Calculated properties

## gaseous Sc(allyl)3, name: tris(allyl)scandium
ωB97M-V without VV10//ωB97X-D3(BJ) results
μ: 0.31 D

## aqueous-phase scission of the Si-O linkage by HF in the Si(CH3)(OH)2-OSiH3 cluster representing a low-κ SiCOH dielectric, no explicit water beyond the model, etchant concentration 1 mol·L⁻¹, associative mechanism
LC-ωPBE-D3(BJ)/SMD//B3LYP-D4 results
remark: this method missed its lab check
ΔG(separated reactants → reactant complex) at 25 °C: 3.3 kJ mol⁻¹
Gibbs free energy of the first transition state (Si-F bond formation and H transfer) relative to the separated reactants at 25 °C: 98.8 kJ mol⁻¹
G_rel of the intermediate (adduct, 25 °C, separated reactants as reference): 55.3 kJ mol⁻¹
free-energy change from the separated reactants to the second transition state (Si–O bond scission accompanied by hydrogen transfer) at 25 °C: 95.1 kJ mol⁻¹
product-complex free energy at 25 °C, referenced to the free reactants: -8.4 kJ mol⁻¹

## PdSi (space group Pnma), free-standing 0.47 nm diameter [010] nanowire, 4-atom Pd2Si2 repeat unit, axial transport at 300 K
PBEsol on rescaled r2SCAN geometries results
remark: not checked against measurements
ballistic conductance at -0.2 eV relative to the Fermi level: 1.99 G₀
ballistic conductance at -0.1 eV relative to the Fermi level: 1.56 G₀
ballistic conductance at +0.1 eV relative to the Fermi level: 1.62 G₀
ballistic conductance at +0.2 eV relative to the Fermi level: 2.96 G₀

## the reaction CH3CHNH* → CH3CNH* + H* on Pt(111)
r2SCAN+rVV10//rev-vdW-DF2 results
remark: the same calculation in rev-vdW-DF2 missed its lab check
forward activation barrier from the adsorbed reactant: 0.76 eV
transition-state energy referenced to the vapour-phase reactant: -1.09 eV

## Co (space group Fm-3m), F off-centre on a vacant Co site, periodic simulation cell of 108 sites
r2SCAN results
q_Bader(F): -0.75 e
shortest fluorine-cobalt distance: 2.10 Å
displacement of F from the ideal lattice site: 0.70 Å
number of nearest neighbors of the F atom: 4
relaxation volume ΔV_rel: 2.1 Å³
average principal value of the force-dipole tensor: 2.7 eV

## amorphous ternary oxide containing indium and zinc in a mole ratio of 1 to 1, Zn atom (bonded to 4 O; 3.24 Å from the defect) at an O vacancy holding two H (charge 0; as two H on metals; the missing O was bonded to 3 In and 1 Zn; nearest metals Zn at 1.9 Å, In at 2.1 Å, In at 2.2 Å, In at 2.8 Å and In at 3.0 Å)
HSE06 on r2SCAN geometries results
remark: such values missed their lab check; a learned potential made the glass
⁶⁷Zn C_Q: -17.4 MHz

## an extra F atom in amorphous Ti47N33O20, in one cell, at the highest saddle of the easiest endless path, with nearby atoms Ti 1.93, Ti 1.98, Ti 2.41 Å away
r2SCAN results
remark: a learned potential made the glass; no mode is imaginary here, as the unstable one also moves the host
wavenumber of the lowest of three localised fluorine modes in a rigid host: 181 cm^-1
median of the three fluorine vibration frequencies in the frozen-host approximation: 259 cm^-1
ω_max of the three F vibrational modes in the frozen-host approximation: 612 cm^-1

## reaction SiH3Cl* → SiH3* + Cl* on Si-terminated CoSi2(111) precovered with 2.7 Me-amd per nm², 1.49 nm² cell, Me-amd: N,N'-dimethylacetamidinate
r2SCAN+rVV10//rev-vdW-DF2 results
remark: the same calculation in rev-vdW-DF2 missed its lab check on clean surfaces' barriers; the layer has a lower arrangement that the search missed; the saddle is mainly another motion than the bond's breaking
forward activation barrier from the adsorbed reactant: 0.81 eV

## AlN, calcium on the aluminum site complexed with lithium on the aluminum site, charge -2, spin 1/2, about Cs symmetry, nucleus: Al with 4 N at 1.86 to 1.90 Å, 4.5 Å from the atom with the most spin, mean of 2 alike
DD-PBE0 on HSE06 geometries results
remark: the isotropic part lacks core polarization
isotropic ²⁷Al HFCC: 3.16 MHz
axial part b of the aluminum-27 hyperfine interaction (A∥ = A_iso + 2b): 1.07 MHz

## gaseous GaCl2(hmds), name: (bis(trimethylsilyl)amido)dichlorogallium
PBE0-D3(BJ)//ωB97X-D3(BJ) results
remark: not checked against measurements
adiabatic IE: 8.22 eV
adiabatic electron affinity (AEA): 1.42 eV
anion vertical electron detachment energy (VEDE): 2.87 eV

## single Zn adatom on Si(100)-(2×1):H (1 H per Si dimer atom)
rev-vdW-DF2 results
remark: the same calculation in r2SCAN+rVV10 missed its lab check on barriers
adatom migration barrier for hopping in the most favorable direction: 0.060 eV
hopping diffusion barrier along the second easiest direction: 0.072 eV

## hydrolytic Si-O bond cleavage in Si(SiH3)3-OH, representing silicon, by water in water, microsolvated by 3 additional waters, in pure water, associative channel
PBE0-D3(BJ)/SMD//B3LYP-D4 results
remark: this method missed its lab check
ΔG(separated reactants → reactant complex) at 25 °C: 7.2 kJ mol⁻¹
Gibbs free energy of the first transition state (Si-O bond formation and H transfer) relative to the separated reactants at 25 °C: 95.1 kJ mol⁻¹
G_rel of the intermediate (adduct, 25 °C, separated reactants as reference): 88.9 kJ mol⁻¹
G(TS2) − ΣG(isolated reactants) for Si–O bond breaking with 2 H transfers at 25 °C: 89.3 kJ mol⁻¹
product-complex free energy at 25 °C, referenced to the free reactants: 7.7 kJ mol⁻¹

## Nb (space group Im-3m), free-standing 0.7 nm thick (110) film, 3 atomic layers, with 6.4 O atoms/nm² adsorbed in an ordered layer on the top face, 300 K, current along [001]
r2SCAN results
remark: not checked against measurements
G_ball/W (ΔE_F = -0.2 eV): 10.9 G₀/nm
G_ball/W (ΔE_F = -0.1 eV): 11.6 G₀/nm
G_ball/W (ΔE_F = +0.1 eV): 10.6 G₀/nm
G_ball/W (ΔE_F = +0.2 eV): 10.5 G₀/nm

## GaP, barium on the gallium site
HSE06 results
remark: not checked against measurements
full width at half maximum of the emission band at 300 K for electron capture at charge 0: 0.31 eV

## WN (space group Pm-3m), cadmium interstitial
r2SCAN results
remark: not checked against measurements; it pushes an atom of W off its site
heat of solution of Cd from bulk cadmium: 4.74 eV

## aqueous cleavage of the Si-Si bond of Si(OH)3-SiH2CH3 (a cluster model of carbon-doped silicon) by F⁻, 3 extra explicit H2O, [etchant] = 1 M, associative pathway
LC-ωPBE-D3(BJ)/SMD//B3LYP-D4 results
remark: this method missed its lab check; in ωB97M-V/SMD it lies below a neighboring minimum, so is no barrier from that side
ΔG‡ for H transfer via TS3 measured from the separated reactants at 25 °C: 67.5 kJ mol⁻¹

## SiH2I on Si-terminated tetragonal WSi2(112) with 12.9 preadsorbed O atoms per nm², surface cell area 1.24 nm²
RPBE//rev-vdW-DF2 results
remark: the same calculation in rev-vdW-DF2 missed its lab check on clean surfaces; the surface itself rearranges; may include a further rebuilding of the surface
formation energy E_f with respect to gaseous SiH4, HI and H2: -0.26 eV

## ZnO, copper on the zinc site complexed with sulfur on the oxygen site, minimum-energy configuration at every charge state
HSE06 results
remark: not checked against measurements
minimum principal component of the elastic dipole tensor, charge state +2, Fermi level at the valence band maximum (positive for expansion): 15.3 eV
elastic dipole tensor, middle principal component, q = +2, E_F at VBM, positive if the defect expands the lattice: 22.2 eV
largest eigenvalue of the defect force-dipole tensor at charge +2, with the Fermi level at the valence band edge (positive when the defect expands the lattice): 24.0 eV

## aminated monoclinic HfO2(001) (bridging NH2: 3.8 nm⁻², bridging OH: 3.8 nm⁻²), F atom (bonded to Si, and to Hf of the surface) of intact adsorbed SiF4, coverage = 0.95/nm2
r2SCAN ΔSCF on r2SCAN+rVV10 geometries results
remark: its lab check passed, but had no case like this; the surface is metastable, as it has a lower form
F 1s core ionization energy (relative to the vacuum level of the surface with no adsorbate, calibrated using one experimental peak): 689.98 eV

## a single Mn adatom at a close-packed step of Rh(100)
transition-state theory on PBEsol results
remark: the same calculation in r2SCAN+rVV10 missed its lab check on barriers
jump rate per path parallel to the step at its foot, 25 °C: 3900 s⁻¹
jump rate per path parallel to the step at its foot, 100 °C: 260000 s⁻¹
jump rate per path parallel to the step at its foot, 250 °C: 3e+07 s⁻¹
jump rate per path parallel to the step at its foot, 400 °C: 4.3e+08 s⁻¹

## HI adsorbed on Al-terminated D023-ZrAl3(110)
rev-vdW-DF2 results
remark: some starts fell apart, so it may be short-lived
length of the I–H bond in the adsorbed state: 1.75 Å

## exit-channel complex of the gas-phase VOCl3 + AlH(CH3)2 → VH(O)Cl2 + Al(CH3)2Cl ligand exchange, multiplicity = 1
r2SCAN-D4//ωB97X-D3(BJ) results
remark: not checked against measurements
enthalpy change from the free reactants at 298 K: -122.1 kJ mol⁻¹

## thermal atomic layer deposition of W on W(110) using W(C6H6)2, HI and H2, pulsed in that order, doses: 10 Pa for 2 s then 100 Pa for 10 s then 100 Pa for 10 s, with 5 s purges
a mean-field microkinetic model on r2SCAN+rVV10//rev-vdW-DF2 (worse than guessing on published processes) results
remark: this model missed its lab check; the model has no sink for the precursor's carbon, so any that stays limits growth; no growth of W, with solid WC favoured; that may be false, as this functional puts deposition too far uphill; the lack of growth may be false, as a ligand can't leave in the model
net growth per cycle (GPC) of W at 100 °C: 0.00 atoms/nm²

## unsupported 6-cation-layer ZrO2 (111) slab cleaved from the monoclinic P21/c phase, no adsorbates, 1 Si_Zr per 49 Å² supercell, dopants in the second cation plane
one-shot HSE06 on r2SCAN+rVV10 orbitals and geometries results
remark: not checked against measurements; the k-mesh can miss a band edge
ionization energy (IE) on the side nearer the dopant atoms: 7.59 eV
ionisation energy of the far face: 7.62 eV
electron affinity (EA) at the face closest to the dopants: 2.34 eV
surface electron affinity on the side of the slab furthest from the dopant atoms: 2.36 eV
theoretical energy gap (counting any surface states): 5.25 eV

## (100) surface of Si0.5Ge0.5 in the 2×1 reconstruction with one Cl at each end of every dimer, etch step (*Si)GeCl3 → *SiCl + GeCl2(g) (GeCl2 leaving; once the site has reacted with 2 Cl2), at the Ge that starts bonded to Cl at 2.18, Cl at 2.18, Cl at 2.20, Cl at 2.77 and Si at 2.53 Å, whose 2.18 Å bond breaks, whose 2.53 Å bond breaks, 1.22 nm² cell
RPBE//r2SCAN+rVV10 results
remark: r2SCAN+rVV10 missed its lab check on desorption; includes the strain of a crowded layer; may include the relief of strain in an etched pit; one random arrangement of the alloy; other bonds change too
reaction energy to separated products: -2.17 eV
energy required to desorb the volatile reaction product: -0.57 eV

## BaZrO3 (perovskite, 8 f.u. cell, 1 C in place of Zr), SG R3m, σ_ij = 0
r2SCAN+rVV10 results
remark: not checked against measurements; its symmetry isn't settled
effective number of nearest neighbors around Zr: 5.5
maximum Zr displacement from the ideal position: 0.16 Å
average bond length d_av of C: 1.293 Å
shortest bond distance involving carbon: 1.293 Å
effective number of nearest neighbors around C: 3
maximum C displacement from the ideal position: 1.17 Å

## surface reaction MoO2Br2_ads → MoOBr2_ads + O_ads on Mo(321) with 5.4 × 10¹⁴ cm⁻² of preadsorbed Si, surface cell area 1.11 nm²
optB88-vdW//rev-vdW-DF2 results
remark: the same calculation in rev-vdW-DF2 missed its lab check on clean surfaces' barriers
transition-state energy referenced to the vapour-phase reactant: -3.69 eV
transition-state energy relative to that on the clean surface, both referenced to the gas phase: 2.47 eV

## bare Ge(111), with adatoms and rest atoms (2×2), etch step COF2(g) → COF (on 1 Ge) + F (on 1 Ge) (COF2 breaking its C-F bond), 1.66 nm² surface cell
rev-vdW-DF2//r2SCAN+rVV10 results
remark: not checked against measurements; other bonds change too
activation energy, E_a, relative to an intermediate: 0.45 eV
energy of the transition state with respect to the infinitely separated reactants: -0.02 eV
reverse barrier: 1.31 eV
overall barrier height (largest energy of any state relative to any preceding state): 0.45 eV

## reaction Hf(CH3)2(Cp)* → Hf(CH3)(Cp)* + CH3* on Hf/N-terminated HfN(100)
RPBE//rev-vdW-DF2 results
remark: the saddle has no imaginary mode on a rigid slab
forward activation barrier from the adsorbed reactant: 0.72 eV

## CuAu-type GaInAs2, gold on the gallium site, spin-polarized, total moment 0 μB at charge state 0 and 1 μB at charge state -1
HISS results
remark: the spin is unsure; from an extrapolated curve; such barriers missed their lab check, and real ones can be far lower
classical hole-capture energy barrier from the crossing of the configuration-coordinate curves, initial charge -1: 0.23 eV

## clean amorphous Al2O3, C atom (bonded to 2 H, C and Zn, and to Al of the surface) of intact adsorbed ZnEt2, coverage = 0.90/nm2
r2SCAN+rVV10 results
remark: one small patch, and a learned potential made the glass; at best metastable, as a reacted form is lower; a bond of the surface opens
C-H bond length (min): 1.10 Å
longest C–H bond: 1.11 Å
C–C bond length: 1.54 Å
bond distance R(C–Zn): 2.16 Å
d(C–Al_surf): 2.09 Å
height h above the top non-H atom of the adsorbate-free slab: 1.8 Å

## the gas-phase abstraction Ta(CH3)3Cl2 + GeH3 → Ta(CH3)3Cl + GeH3Cl
ωB97X-D3(BJ) results
entropy change of the reaction at 298 K and 1 bar: 31.2 J/(mol K)
ΔZPE of reaction: 0.6 kJ mol⁻¹